OOH adsorbed on the Ir(111) surface with 3.1 preadsorbed acetylacetonate ligands per nm² (1.61 nm² cell, acac: acetylacetonate) was studied in rev-vdW-DF2 (remark: the layer rearranges into a lower form than its reference; an adsorbed state may be short-lived; the layer has a lower arrangement that the search missed; the search may have missed a lower arrangement of the layer), where its smallest bond length between O of the adsorbate and Ir of the surface equals 2.02 Å, its O–O bond distance in the adsorbate equals 1.51 Å and its O–H bond distance in the adsorbate equals 0.99 Å.